{"formula": "Eu2P2Zn", "sg": "Cmc21", "xc": "r²SCAN", "centre of gravity of the occupied P 3p states with respect to the Fermi energy [eV]": -3.08}
{"formula": "C11H12O3", "sg": "C2", "xc": "r2SCAN+rVV10", "density-of-states mass of conduction electrons [m₀]": 7.3, "effective density of states in the conduction band at room temperature [cm^-3]": 4.9e+20, "energy separation to the next conduction band [eV]": 0.01, "hole mass [m₀]": 8.5, "hole density-of-states effective mass [m₀]": 5.2, "Nv at room temperature [cm^-3]": 3e+20}
{"formula": "La3Mg3Pd2Pt", "sg": "P-62m", "xc": "r²SCAN", "L* value": 80, "a* value": 0.00, "yellowness (b*)": 15, "C*ab": 15}
{"formula": "BaAg3Sn", "sg": "I4mm", "xc": "r²SCAN", "ε″ (interband, 0.5 eV)": 16, "ε″ (interband, 0.75 eV)": 43, "ε″ (interband, 1 eV)": 27, "ε″ (interband, 1.25 eV)": 21, "ε″ (interband, 1.5 eV)": 22, "ε″ (interband, 2 eV)": 20}
{"formula": "AgCeO8Pa2", "sg": "F222", "xc": "r²SCAN", "density-of-states mass of conduction electrons [m₀]": 5.5, "effective density of states in the conduction band at room temperature [cm^-3]": 3.2e+20, "gap to the next-higher conduction band in the same spin channel [eV]": 0.55, "hole mass [m₀]": 7.0, "hole density-of-states effective mass [m₀]": 7.5, "Nv at room temperature [cm^-3]": 5.2e+20}
{"formula": "CoCu2Sc4Zn", "sg": "R-3m", "xc": "r²SCAN", "elastic tensor component C11 [GPa]": 159, "elastic tensor component C12 [GPa]": 62.3, "elastic tensor component C13 [GPa]": 50.9, "elastic tensor component C33 [GPa]": 163, "elastic tensor component C44 [GPa]": 46.9, "elastic tensor component C14 [GPa]": -9.5}
{"formula": "Ir4Mg3Ti", "sg": "P4/mmm", "xc": "r²SCAN", "ΔEf [eV/atom]": -0.62}
{"formula": "F3KRb", "sg": "Imma", "xc": "HSE", "maximum magnitude of the atomic-sphere moment μ(F) [μ_B]": 0.48}
{"formula": "Ga2Ni3Zn", "sg": "P4/mmm", "xc": "r²SCAN", "ε″ (interband, 0.5 eV)": 29, "ε″ (interband, 0.75 eV)": 9.5, "ε″ (interband, 1 eV)": 6.2, "ε″ (interband, 1.25 eV)": 7.2, "ε″ (interband, 1.5 eV)": 8.8, "ε″ (interband, 2 eV)": 9.0}
{"formula": "C2GaMn4Si", "sg": "P-6m2", "xc": "r²SCAN", "reflectivity at 450 nm [%]": 50, "reflectivity at 550 nm [%]": 57, "reflectivity at 633 nm [%]": 57, "reflectivity at 650 nm [%]": 56}
{"formula": "LiMoO11P2W", "sg": "Cm", "xc": "r2SCAN+U", "Mo-projected spin moment magnitude from a calculation with spin-orbit coupling [μ_B]": 0.42}
{"formula": "C16H10N4O4", "sg": "P-1", "xc": "r2SCAN+rVV10", "density-of-states mass of conduction electrons [m₀]": 9.2, "effective density of states in the conduction band at room temperature [cm^-3]": 7e+20, "energy separation to the next conduction band [eV]": 0.14, "hole mass [m₀]": 11, "hole density-of-states effective mass [m₀]": 6.4, "Nv at room temperature [cm^-3]": 4.1e+20}